Simulation summary

Calculations on Sr₃YO (Pm3̄m) with DFT (LDA) (remark: without LO-TO splitting) yield an ω_max(Γ) of 191 cm^-1. Calculations on CaYIr₂ (P4/mmm) with PET-OMat-S (machine-learned potential) yield a ΔHf of -0.5 eV/atom. With DFT-PBEsol, we obtain for ordered Sn₀.₁₂₅Ge₀.₂₅Si₀.₆₂₅ (Pmm2) ((100) plane strained biaxially by -2.4%) a volume of 22 A^3/atom. With hybrid DFT (HSE06), we obtain for ordered Cd₀.₈Hg₀.₂Te (R3m) an effective mass of electrons of 0.07 mₑ. Calculations on Nb₄MoC₂N₃ (P6̄m2) with HSEsol yield a volume of 11 A^3/atom. Calculations on NbRu₃ (Pmm2) with DFT (r2SCAN) yield a volume of 15 A^3/atom. With DFT (r2SCAN), we obtain for ScNiC₂ (P4/nmm) a volume of 10 A^3/atom. Calculations on copper monoxide (P3m1) with optB88-vdW yield a theoretical VBM–CBM gap of 0.0 eV. With DFT-PBEsol, we obtain for Cu₂SOH₂ (Pmn2₁) a density of 3.768 g/cc, a nearest-neighbor distance averaged over all atoms of 1.411 Å, a unit cell dimension a of 5.324 Å and a mean bond length between the Cu site and its 2 nearest neighbours of 1.986 Å. With DFT-PBEsol, we obtain for Y₂Mn₂CoCuGe₄ (C222) (remark: without LO-TO splitting) an ω_max(Γ) of 289 cm^-1. Calculations on Y₄AgCd (P4/mmm) (in the Y₄AgIn lattice) with DFT-PBEsol yield a mean density of states in a window of roughly ±0.2 eV centred on EF of 1.652 states/eV per atom, a free-carrier plasma energy averaged over all directions of 2.991 eV, an intraband plasma frequency ωp (E ∥ ab) of 3.452 eV, a Drude ħω_p (c-axis component) of 1.731 eV, a directionally averaged resistivity–mean free path product of 13.74 10⁻¹⁶ Ω m² and a resistivity–mean free path product in the basal plane of 10.50 10⁻¹⁶ Ω m². Calculations on Ti₄MoPd (P4/mmm) with DFT (r2SCAN) yield a ρλ product along [001] of 20.18 10⁻¹⁶ Ω m².